PBEsol gives full-Heusler AlCo2Mn (+2.4% biaxial strain in the (111) plane) a density of states within about 0.2 eV of the Fermi level of 0.572 states/eV per atom, a mean Fermi velocity of 1.590 10⁵ m/s, a spin polarisation near the Fermi level of 75.96 %, a largest spin moment on one atom of 2.643 μB, an energy relative to the unstrained cell of 18.62 meV/atom and a mean in-plane stress, positive in tension of 10.64 GPa.

PBEsol predicts that PtTi2N (space group R-3m) (remark: doubtful) has a Drude plasma energy (along c) of 2.243 eV.

PET-MAD-S 1.6+D3(BJ) (machine-learned potential) predicts that CdI2-type hafnium disulfide (at 6 GPa) has a volume of 19.8 Å³/atom.

CHGNet 0.3.0 (machine-learned potential) gives HgIn4Sb4S (space group R3m) (-1% uniaxial strain along [1-100]) an energy relative to the unstrained cell of -0.164 meV/atom and a uniaxial stress, positive in tension of -0.045 GPa.